Calculated properties

DFT-PBE gives Ba2PtAuAs2 [#187] (ε_biax = -1.5% in the (11-20) plane) a lattice constant a of 4.422 Å, a lattice constant c of 9.373 Å, a density of 8.432 g/cm³, a mean distance to the nearest neighbour of 2.831 Å, a shortest distance from Pt to its first shell of neighbours of 2.550 Å and a longest distance from Pt to its first shell of neighbours of 2.580 Å.